Calculated properties

Calculations on cubic titanium carbide with DFT-PBEsol yield an electronic density of states near the Fermi level (within about 0.2 eV) of 0.150 states/eV per atom, an isotropically averaged Drude plasma energy of 3.598 eV, a product of resistivity and electron mean free path, averaged over directions of 23.34 10⁻¹⁶ Ω m² and a ⟨vF⟩ of 5.642 10⁵ m/s.
With DFT (r2SCAN), we obtain for B11 ZrAg (P4/nmm) a basal-plane ρλ of 12.22 10⁻¹⁶ Ω m² and a ρ0λ along c of 16.77 10⁻¹⁶ Ω m².
Calculations on AlB2-type zirconium diboride (+1% biaxial strain in the (10-10) plane, other dimensions held) with DFT (r2SCAN) yield an electrical resistivity at 300 K of 6 uOhm cm. When unstrained ZrB2 (P6/mmm) is measured, the resistivity is 9.2 μΩ cm (298 K).
With DFT (LDA), we obtain for rhombohedral PtPbSeTe (R3m, No. 160) a V/N of 24 Å3/atom.